Simulation summary

Bi₂LuY (No. 123) | r2SCAN | elastic stiffness c33 141.3 GPa | elastic stiffness c44 26.62 GPa | νH 0.239 | longitudinal wave velocity of the polycrystalline aggregate 3.448 km/s | S-wave velocity of the polycrystalline material 2.019 km/s | θD^el 212.9 K
MoW₄Ge₃ (No. 140), fixed Nb₄MoGe₃ cell | PBEsol | elastic stiffness c33 271.8 GPa | elastic stiffness c44 59.75 GPa | νH 0.321 | longitudinal wave velocity of the polycrystalline aggregate 4.472 km/s | S-wave velocity of the polycrystalline material 2.297 km/s | θD^el 304.1 K
Au₂Rh₂Sr₄CN (No. 139) | HSE06 | elastic stiffness c33 274.4 GPa | elastic stiffness c44 20.66 GPa | νH 0.281 | longitudinal wave velocity of the polycrystalline aggregate 3.984 km/s | S-wave velocity of the polycrystalline material 2.198 km/s | θD^el 258.3 K
InSc₂YC (No. 123) | HSE06 | elastic stiffness c33 219.9 GPa | elastic stiffness c44 75.68 GPa | νH 0.166 | longitudinal wave velocity of the polycrystalline aggregate 6.473 km/s | S-wave velocity of the polycrystalline material 4.096 km/s | θD^el 491.1 K
ScIrPdB2 (I-4m2) | HSE06 | elastic stiffness c33 392.2 GPa | elastic stiffness c44 131.7 GPa | νH 0.256 | longitudinal wave velocity of the polycrystalline aggregate 6.462 km/s | S-wave velocity of the polycrystalline material 3.700 km/s | θD^el 532.7 K
ZrPt₈ (No. 139) | PBEsol | elastic stiffness c33 357.7 GPa | elastic stiffness c44 121.7 GPa | νH 0.340 | longitudinal wave velocity of the polycrystalline aggregate 4.477 km/s | S-wave velocity of the polycrystalline material 2.207 km/s | θD^el 296.2 K
Ca₂PH (No. 129) | r2SCAN | elastic stiffness c33 157.1 GPa | elastic stiffness c44 32.41 GPa | νH 0.219 | longitudinal wave velocity of the polycrystalline aggregate 6.575 km/s | S-wave velocity of the polycrystalline material 3.942 km/s | θD^el 486.9 K
Ba₂Cs₂PAs (No. 99) | HSE06 | elastic stiffness c33 29.07 GPa | elastic stiffness c44 1.81 GPa | νH 0.352
P₂Se₃ (No. 164) | r2SCAN+D3(BJ) | elastic stiffness c33 48.97 GPa | elastic stiffness c44 9.77 GPa | νH 0.265
Hf2PtNiSi2 (R3m), on the lattice of Ti2PtNiSi2 | r2SCAN | elastic stiffness c33 408.0 GPa | elastic stiffness c44 102.1 GPa | νH 0.327 | longitudinal wave velocity of the polycrystalline aggregate 5.744 km/s | S-wave velocity of the polycrystalline material 2.914 km/s | θD^el 389.4 K
La2RhNiB2N2 (P-4m2) | r2SCAN | elastic stiffness c33 273.5 GPa | elastic stiffness c44 72.16 GPa | νH 0.303 | longitudinal wave velocity of the polycrystalline aggregate 5.984 km/s | S-wave velocity of the polycrystalline material 3.180 km/s | θD^el 444.6 K
Sc3Cu2Li (P4/mmm), on the lattice of Sc3Cu2Zn | HSE06 | elastic stiffness c33 79.57 GPa | elastic stiffness c44 36.35 GPa | νH 0.302 | longitudinal wave velocity of the polycrystalline aggregate 5.169 km/s | S-wave velocity of the polycrystalline material 2.752 km/s | θD^el 349.9 K
Cs₂SI₂Br₄ (No. 139) | PBEsol | elastic stiffness c33 11.56 GPa | elastic stiffness c44 8.40 GPa | νH 0.315 | longitudinal wave velocity of the polycrystalline aggregate 2.035 km/s | S-wave velocity of the polycrystalline material 1.058 km/s | θD^el 108.0 K
CaH2S2 (P-3m1), on the lattice of SrH2S2 | rVV10 | elastic stiffness c33 11.37 GPa | elastic stiffness c44 5.59 GPa | νH 0.201
Sb₆MoO₁₂ (No. 148) | PBEsol0 | elastic stiffness c33 111.2 GPa | elastic stiffness c44 15.95 GPa | νH 0.262 | longitudinal wave velocity of the polycrystalline aggregate 2.830 km/s | S-wave velocity of the polycrystalline material 1.608 km/s | θD^el 213.1 K
Pt₅ScAs (No. 123) | r2SCAN | elastic stiffness c33 288.3 GPa | elastic stiffness c44 75.74 GPa | νH 0.335 | longitudinal wave velocity of the polycrystalline aggregate 4.391 km/s | S-wave velocity of the polycrystalline material 2.188 km/s | θD^el 288.8 K